Zn3Ni2Ta [P4/mmm, No. 123] | r2SCAN-L | D(E) averaged from about 0.2 eV below to about 0.2 eV above E_F 0.506 states/eV per atom
Cs2SbF6 [Fm-3m] | DFT-PBEsol (remark: doubtful: the average over energy may be far from the value at the Fermi level itself, and can even change the other way) | D(E) averaged from about 0.2 eV below to about 0.2 eV above E_F 0.508 states/eV per atom
BaCaP [P4/nmm] | LDA (VWN) | D(E) averaged from about 0.2 eV below to about 0.2 eV above E_F 1.130 states/eV per atom
CoRh8 [I4/mmm, No. 139] | DFT-PBEsol (remark: doubtful: the run may have ended in a false, metastable or unconverged electronic or spin state) | D(E) averaged from about 0.2 eV below to about 0.2 eV above E_F 1.397 states/eV per atom